Calculated properties

At the HSE06 level, tetragonal Pd₄S (P-42₁c) shows a density of states within about 0.2 eV of the Fermi level of 0.362 states/eV per atom.
According to PBEsol, trigonal Cu₂CaAs₂ (P-3m1) (lattice parameters set to CaMn₂As₂ values) has a density of states within about 0.2 eV of the Fermi level of 0.559 states/eV per atom.